1. CuPSe [Pnma, No. 62]: HSEsol E_form -0.22 eV atom⁻¹
2. MnGa(AsF6)F6 [P1, No. 1]: r²SCAN+U+rVV10 volume per atom 11.7 Å^3/atom
3. Mg4ThN4 [P2/c, No. 13]: r2SCAN magnetization M 0.00 μB/atom
4. Ac2Pd6Si (0001) surface [R-3m, No. 166]: r2SCAN WF 3.92 eV
5. tavorite-type LiAl(PO4)F: r2SCAN E_form -2.97 eV atom⁻¹
6. quicklime: r2SCAN m*_DOS,e 1.34 m₀, hole DOS mass 3.45 m₀, smallest vertical gap to the next band up among states near the conduction band edge 4.42 eV, electron effective mass in the lightest direction 0.57 m₀, heaviest principal electron mass 0.57 m₀, abs(Ec↑ − Ec↓) 0.00 eV [observed: CaO (phase not stated): electron mass = 0.68 m_e (700 to 800 K, polaron, Hall mobility)]
7. Zn3Be8GaTe12 [P1, No. 1]: r²SCAN, without spin-orbit coupling, averaged at 300 K, over all directions direction-averaged hole mass 3.42 m₀
8. Bi2OS2 [P4/nmm, No. 129]: rev-vdW-DF2 calculated density 7.51 g/cm^3, energy above the lowest-energy combination of other phases -7 meV/atom